{"compound": "cubic NaMnH3", "space_group": "#221", "method": "PBEsol", "remark": "not the ground state", "volume [Å³ per atom]": 10.1}
{"compound": "trigonal SnPb5Si2", "space_group": "#156", "method": "r2SCAN", "calculated band gap [eV]": 0.00}